Calculated properties

With r2SCAN, we obtain for Nb3Co3Ir2 in Pmmm, no. 47 a mean Bader basin volume V_Bader of Nb of 12.9 Å³, a mean Bader basin volume V_Bader of Co of 12.0 Å³ and a mean Bader basin volume V_Bader of Ir of 19.3 Å³.

With r2SCAN, we obtain for Nb10Ge6B in P-31m, no. 162 a mean Bader basin volume V_Bader of Nb of 14.9 Å³, a mean Bader basin volume V_Bader of Ge of 18.6 Å³ and a mean Bader basin volume V_Bader of B of 12.2 Å³.

With r2SCAN, we obtain for CrTi3(PO4)6 in R3 a mean Bader basin volume V_Bader of Cr of 6.0 Å³, a mean Bader basin volume V_Bader of Ti of 6.7 Å³, a mean Bader basin volume V_Bader of P of 2.8 Å³ and a mean Bader basin volume V_Bader of O of 15.8 Å³.

With r2SCAN, we obtain for TmMgIn in P-62m, no. 189 a mean Bader basin volume V_Bader of Tm of 19.6 Å³, a mean Bader basin volume V_Bader of Mg of 8.0 Å³ and a mean Bader basin volume V_Bader of In of 45.8 Å³.

Calculations on Sc3S4 in Cmmm, no. 65 with r2SCAN yield a mean Bader basin volume V_Bader of Sc of 10.2 Å³ and a mean Bader basin volume V_Bader of S of 27.2 Å³.

Calculations on CaCuZn3 in Cmcm, no. 63 with r2SCAN yield a mean Bader basin volume V_Bader of Ca of 14.2 Å³, a mean Bader basin volume V_Bader of Cu of 15.8 Å³ and a mean Bader basin volume V_Bader of Zn of 18.6 Å³.

With r2SCAN, we obtain for arsenopyrite-type FeAsTe a mean Bader basin volume V_Bader of Fe of 11.3 Å³, a mean Bader basin volume V_Bader of As of 18.6 Å³ and a mean Bader basin volume V_Bader of Te of 23.8 Å³.

Calculations on Zr2TiAuN in P4/mmm, no. 123 with r2SCAN yield a mean Bader basin volume V_Bader of Zr of 14.1 Å³, a mean Bader basin volume V_Bader of Ti of 11.8 Å³, a mean Bader basin volume V_Bader of Au of 30.2 Å³ and a mean Bader basin volume V_Bader of N of 11.9 Å³.

Calculations on SrPd2Sn in R-3m, no. 166 with r2SCAN yield a mean Bader basin volume V_Bader of Sr of 20.4 Å³, a mean Bader basin volume V_Bader of Pd of 24.8 Å³ and a mean Bader basin volume V_Bader of Sn of 26.1 Å³.

Calculations on CsK2NbO4 in I-42m, no. 121 with r2SCAN yield a mean Bader basin volume V_Bader of Cs of 36.6 Å³, a mean Bader basin volume V_Bader of K of 20.8 Å³, a mean Bader basin volume V_Bader of Nb of 12.2 Å³ and a mean Bader basin volume V_Bader of O of 20.4 Å³.

Calculations on Zr3TiSb2 in Immm, no. 71 with r2SCAN yield a mean Bader basin volume V_Bader of Zr of 17.9 Å³, a mean Bader basin volume V_Bader of Ti of 14.2 Å³ and a mean Bader basin volume V_Bader of Sb of 31.2 Å³.

Calculations on La5Ni2Al in I4/mcm, no. 140 with r2SCAN yield a mean Bader basin volume V_Bader of La of 27.3 Å³, a mean Bader basin volume V_Bader of Ni of 23.9 Å³ and a mean Bader basin volume V_Bader of Al of 35.5 Å³.